Calculated properties

MACE-MPA-0 (machine-learned potential) gives Al3 N5 Sb2 in I-4m2, tetragonal (at a pressure of 3 GPa) a cell volume per atom of 13 Å³ per atom. r2SCAN meta-GGA gives Au1 Nb1 in P4/mmm, tetragonal a cell volume per atom of 17 Å³ per atom. MS1 predicts that Ca2 H5 Ir1 in I4mm, tetragonal has a directionally averaged hole effective mass (harmonic mean) of 1.015 m_0. GGA-PBEsol gives RbGaGeBrCl5 in P1 a lattice constant a of 6.491 Å, a length of lattice vector b of 6.704 Å, a unit cell dimension c of 7.155 Å, a theoretical density of 2.950 g/cm3 and an average distance from each atom to its closest neighbor of 2.502 Å.